Simulation summary

We ran harmonic transition-state theory on RPBE//rev-vdW-DF2 on the reaction Si2Cl6* → SiCl2SiCl3* + Cl* on Si-terminated PtSi(011) (axes b < a < c) precovered with 17.7 Pt per nm² (1.58 nm² cell) (remark: may be too fast, as any rise to the separated fragments isn't counted) and found that its log10 of the reaction probability per collision from the gas (300 °C) is -13.5.
When an additional O atom in a-Ti₄₇N₃₃O₂₀ (averaged over cells) is calculated with DFT (r2SCAN) (remark: not checked against measurements; the glass itself settled at a site, which makes this unsure; a cell of the glass isn't fully settled; the settled glass's own saddles weren't calculated, which makes the barrier unsure; a most stable site has a host atom moved to another place, and a lower one may have been missed; one hop may have a higher saddle; an unconverged hop may be higher; exchange with the host's own atoms wasn't searched, and may be easier; a learned potential made the glass), the zero-point correction to the activation energy of diffusion is -0.02 eV.
When Pca2₁ HfO₂ with 12.5% La on cation sites and 6.25% F on anion sites (no applied stress, one SQS realization with cell contents Hf₂₈La₄O₆₀F₄) is calculated with r2SCAN+rVV10, the density is 9.818 g/cm³ and the effective polar phonon frequency is 286 cm-1.
When the reaction AlH* → Al* + H* on Al-terminated Ni2Al3(10-11) is calculated with optB88-vdW//rev-vdW-DF2 (remark: the same calculation in rev-vdW-DF2 missed its lab check), the activation barrier from the adsorbed reactant is 0.50 eV.
When gaseous SiCl3(dmae) (name: trichloro(2-dimethylaminoethoxy)silane) is calculated with binary-encounter-Bethe (BEB) theory on G0W0 levels//ωB97X-D3(BJ) (remark: not checked against measurements), the total electron-impact ionization cross section at 70 eV is 28.0 Å², the total electron-impact ionization cross section at 100 eV is 27.2 Å², the total electron-impact ionization cross section at 200 eV is 21.5 Å², the total electron-impact ionization cross section at 500 eV is 12.5 Å² and the total electron-impact ionization cross section at 1000 eV is 7.56 Å².
We ran r2SCAN+rVV10 on the band of the Si-O stretch of OH bonded to Si (3 modes per cell) at the reacting site before the step O-H* + HfCl4 → O-HfCl3* + HCl on Si(100)-(2×1) surface made up of H–Si–Si–OH dimers with all OH groups on one side of the row (in-plane cell area of 1.2 nm²) (remark: not checked against measurements) and found that its infrared intensity (per cell, field normal to the surface) is 200 km/mol.
When the reaction Hf-O + NH3 → Hf-NH2 + H-O of one molecule with one Hf-O bond in a-HfAl₂O₅ (at the TS of a representative 2 Å Hf–O bond, attacked Hf with 7 O neighbours, leaving O with 1 Al and 2 Hf at 103°, 121° to the bond) is calculated with r2SCAN+rVV10 (remark: a learned potential made the glass; other bonds change too; the attacked bond doesn't fully break), the imaginary wavenumber with the rest of the glass held still is 877 cm-1, the distance from the attacked Hf to the leaving O is 2.12 Å, the distance from the attacked Hf to the molecule's N is 2.41 Å, the distance from the molecule's N to the transferred H is 1.30 Å and the distance from the leaving O to the transferred H is 1.21 Å.
When polar orthorhombic (Pca21) Hf0.5Zr0.5O2 with Ca on 6.25% of the cation sites and Ta on 12.5% of the cation sites (stress-free, one quasi-random Hf13Zr13Ta4Ca2O64 cell) is calculated with hybrid DFT (HSE06) (remark: not checked against measurements), the computed band gap (counting any defect levels) is 5.16 eV.